Simulation summary

stibnite diantimony trisulfide (space group Pnma, No. 62), under uniaxial strain of +1% in the [001] direction
functional: rVV10
elastic strain energy: 0.286 meV/atom
uniaxial stress (+ tensile, − compressive): 0.359 GPa

trigonal Ca2Al2Se5 (space group P-3m1, No. 164), under biaxial strain of +1.5% in the (0001) plane
functional: HSE06+D3
remark: without LO-TO splitting
highest phonon wavenumber at q = 0 (without LO–TO splitting): 470 cm⁻¹

tetragonal Ag2CuAl (space group P4mm, No. 99)
functional: PET-MAD-S 1.6 (machine-learned potential)
remark: doubtful: it relaxed to a cell whose proportions differ from the given one's by over 8%
lowest q = 0 optical phonon frequency ν_opt (minus sign if imaginary): 95.15 cm⁻¹

orthorhombic Ru2CuNi (space group Pmm2, No. 25), same cell size and shape as Ru2PtNi
functional: DFT (PBEsol)
resistivity ρ at 300 K: 15.9 uOhm cm

rhombohedral SrCdO2 (space group R-3m, No. 166)
functional: PBEsol+D3(BJ)
remark: doubtful: it includes the strain energy of another functional's geometry
E_form: -2.04 eV atom⁻¹

monoclinic Zn3SSeTe (space group Cm, No. 8)
functional: r²SCANh
computed E_gap: 2.20 eV

VO (space group P4/nmm), +0.75% shear strain between [100] and [001]
functional: hybrid DFT (HSE06)
computed E_gap: 0.00 eV

tetragonal LaSc2Ga2 (space group I4/mmm, No. 139)
functional: r²SCAN+SOC
N(E) within ~0.2 eV of EF: 0.713 states/eV per atom